Computed values

Q: What does r²SCAN give for BC₂P in I4̄2d, no. 122?
A: The net magnetic moment is 0.0 μB/atom.

Task: estimate the r²SCAN result for MnB4 in P63/mmc.
Answer: net magnetic moment 0.2 μB/atom

Task: estimate the r²SCAN result for Zr₂Nb₂In in I4/mmm, no. 139.
Answer: net magnetic moment 0.0 μB/atom

Q: What does r²SCAN give for LuScAl₆ in Fm3̄m, no. 225?
A: The net magnetic moment is 0.0 μB/atom.

Q: What does HSE give for PbZrO3 in R3m?
A: The net magnetic moment is 0.0 μB/atom.

Q: What does r²SCAN give for Zr8B12SeS in P-6m2?
A: The net magnetic moment is 0.0 μB/atom.

Q: What does HSEsol give for Ta₂Mo₂O₁₁ in P1̄, no. 2?
A: The net magnetic moment is 0.0 μB/atom.

Task: estimate the r²SCAN result for AcRh₃O₆ in C2/m, no. 12.
Answer: net magnetic moment 0.0 μB/atom